Experiment gives unstrained Fe3O4 (Fd-3m) an ordered moment of 3.82 μB (for Fe, A site, polarized neutron diffraction). According to DFT (PBEsol), cubic iron(II,III) oxide (ε_[001] = -1.5%, uniaxial) has a density of states within about 0.4 eV of the Fermi energy of 0.860 states/eV per atom, an electron spin polarization in an energy window around E<sub>F</sub> of -93.52 % and a maximum atom-resolved spin moment of 3.150 μ_B.